Simulation summary

Compound  Space group  Method  Enthalpy of mixing ΔH_mix from the Cm end members Ge3Si5 and Ge3Sn5 [meV/atom]
Ge3Sn4Si  Cm  GFN1-xTB (tight binding)  4.485